DFT results

HfO (space group Fm-3m)
functional: PBEsol
mass density: 14.11 g/cm3
mean distance to the closest neighbouring atom: 2.254 Å
lattice parameter a: 4.507 Å
avg. NN distance at the O site (6 neighbors): 2.254 Å